When substitutional Re on the Mo site (Re_Mo) in Ta7Mo (P4/mmm, no. 123) (1 in 4) is calculated with r2SCAN+SOC, the mean density of states in a window of roughly ±0.4 eV centred on EF is 1.146 states/eV per atom.
We ran DFT-PBEsol on substitutional Ni on the Pd site (Ni_Pd) in ErPdCu4 (F-43m, no. 216) (1 in 4) and found that its mean density of states in a window of roughly ±0.4 eV centred on EF is 1.133 states/eV per atom, its spin polarisation near the Fermi level is -57.45 %, its net spin magnetisation per cell is 10.65 Bohr magnetons and its maximum site-projected spin moment is 2.637 Bohr magnetons.
When Pd6Cu2B (Fm-3m) is calculated with vdW-DF3-opt1 (remark: doubtful), the mean density of states in a window of roughly ±0.4 eV centred on EF is 0.633 states/eV per atom.
We ran DFT-PBEsol on substitutional Mn on the Cr site (Mn_Cr) in Ta2CrFe3 (R-3m, no. 166) (1 in 4) and found that its mean density of states in a window of roughly ±0.4 eV centred on EF is 1.306 states/eV per atom, its spin polarisation near the Fermi level is -8.47 %, its net spin magnetisation per cell is 4.017 Bohr magnetons and its maximum site-projected spin moment is 0.468 Bohr magnetons.
When the (0001) face of Zn2Al3 (P-3m1, no. 164) (11.5 Å film) is calculated with rMS-RPBEl, the mean density of states in a window of roughly ±0.2 eV centred on EF is 0.435 states/eV per atom.
When a neutral Rh vacancy (V_Rh) in RhCo5Pt2 (I4/mmm, no. 139) (32-atom cell, from the pure elements) is calculated with MACE-MPA-0 (machine-learned potential), the E_form is 1.6 eV.
When substitutional P on the O site (P_O) (4-fold site) in γ-Ba4Ta2O9 (P6_3/m, no. 176) (1 in 18) is calculated with DFT-r2SCAN, the substitutional energy is 5.3 eV.
When a neutral B vacancy (V_B) (site 4 of 5) in B5N2PAs2 (Cm, no. 8) (30-atom cell, from the pure elements) is calculated with PET-OMat-S (machine-learned potential), the E_form is -0.1 eV.
When a 2D slab of YbOBr (P4/nmm, no. 129) (3 layers) is calculated with r2SCAN+D4, the cleavage energy is 0.2 J/m².
When the (11-20) face of TlO3Cl (R3m, no. 160) (11.9 Å film) is calculated with DFT-HSE06, the surface energy is 0.1 J/m².
When AlGaTe5 (Cmc21) is calculated with rev-vdW-DF2, the atomic volume is 32 A^3/atom.
We ran DFT-PBEsol on a neutral Ba vacancy in BaAgO2 (P4/mmm) (32-atom cell) and found that its mean density of states in a window of roughly ±0.4 eV centred on EF is 0.536 states/eV per atom.
We ran DFT-PBEsol on the (111) face of IrRh3 (Pm-3m, no. 221) (4.4 Å film) and found that its surface energy is 2.5 J/m².
We ran DFT-r2SCAN on substitutional Cd on the Mg site (Cd_Mg) in MgLa2Pd3As4 (P-4m2, no. 115) (1 in 4) and found that its mean density of states in a window of roughly ±0.4 eV centred on EF is 0.327 states/eV per atom.
We ran EAM (force field) on Ti2NiAl3 (P63/mmc) (remark: doubtful: it relaxed to a cell whose proportions differ from the given one's by over 8%) and found that its G_VRH is 24.53 GPa, its VRH-averaged elastic modulus E is 67.38 GPa, its C11 is 124.9 GPa, its C12 is 69.68 GPa, its C13 is 73.35 GPa and its C33 is 117.6 GPa.
We ran DFT-HSE06 on Ir2CuO6 (P4_2/mnm, no. 136) and found that its computed energy band gap is 0.0 eV.